Calculated properties

DFT-LDA run on Si4C3Ge (I-42m), uniaxial [001] strain of +0.8% (remark: doubtful: the gap is so narrow that the bands may be crossed or inverted) finished: computed min. direct gap = 0.223 eV
HSE12 run on Y3Sc2GaN6 (P4/mmm), same cell size and shape as Y3Sc2InN6 finished: computed min. direct gap = 1.578 eV
DD-r2SCANH run on ordered Ba0.25Sr0.75ClF (I4mm) finished: computed min. direct gap = 7.599 eV
HSE06 hybrid DFT run on RbBeSb (P-6m2) finished: computed min. direct gap = 1.485 eV, directionally averaged hole effective mass (harmonic mean) = 0.302 m₀, Voigt–Reuss–Hill shear modulus = 23.34 GPa, Young's modulus (Voigt–Reuss–Hill average) = 56.19 GPa, second-order elastic constant C11 = 92.79 GPa, second-order elastic constant C12 = 23.11 GPa
HSE06 hybrid DFT run on ScTaO4 (I41/a) finished: computed min. direct gap = 5.865 eV
HSEsol run on ScInSSe (R3m) finished: computed min. direct gap = 1.940 eV
r2SCAN meta-GGA run on RbKTe (P4/nmm) finished: computed min. direct gap = 2.341 eV
PBEsol+D3(BJ) run on NaCl2 (I4/mmm) finished: computed min. direct gap = 2.270 eV